We ran transition-state theory on r2SCAN-D4//PBE0-D3(BJ) on the gas-phase reaction Ta(NtBu)H(NMe2)2 → Ta(NtBu)(NMe2) + HNMe2 (remark: not checked against measurements; the saddle lies below the separated products) and found that its base-10 logarithm of the high-pressure limiting rate constant (in s⁻¹) at 200 °C is -19.3, its base-10 logarithm of the high-pressure limiting rate constant (in s⁻¹) at 300 °C is -12.7 and its base-10 logarithm of the high-pressure limiting rate constant (in s⁻¹) at 400 °C is -8.0.
We ran r2SCAN-D4//ωB97X-D3(BJ) on the gas-phase reaction SiCl(CH3)3 + SiF(OH)(OSiH3)2 → Si(CH3)3(OSiF(OSiH3)2) + HCl (second reactant: a molecular model of a silanol beside a fluoride; surface modeled: silica) (remark: not checked against measurements) and found that its enthalpy barrier at 298 K with respect to the free reactants on the singlet potential energy surface is 102.7 kJ mol⁻¹.
We ran ωB97M-V/SMD//B3LYP-D4 with no outer waters on [Ga(C2H7NO)(H2O)4]³⁺ + C2H7NO ⇌ [Ga(C2H7NO)(C2H8NO)(OH)(H2O)2]³⁺ + H2O in water (ligand, in any protonation state: ethanolamine) (remark: this method missed its lab check; the method's mean absolute error on like measurements is 8.1 log units) and found that its decadic logarithm of the complexation constant at 25 °C is 9.2 and its ΔrG° at 25 °C is -52.7 kJ mol⁻¹.
When wurtzite Al0.67Sc0.33N with Ga on 8.33% of the cation sites ((0001) film at -2% biaxial strain, one quasi-random Al28Sc16Ga4N48 cell) is calculated with PBEsol (remark: the same calculation in r2SCAN+rVV10 missed its lab check), the ε∞ perpendicular to c is 5.48 and the extraordinary component of the high-frequency dielectric tensor, E ∥ c is 5.74.